Within HSE06 with spin-orbit coupling where it matters, at 300 K, α-quartz-type gallium arsenate is found to have an electron density-of-states effective mass (HSE06) of 0.43 m_0.
Within r2SCAN+rVV10, Cmcm NiB(010) on P42/nmc ZrO2(001) is found to have a minimum atom–atom distance between film and substrate of 1.95 Å and an interface dipole potential of 0.393 eV.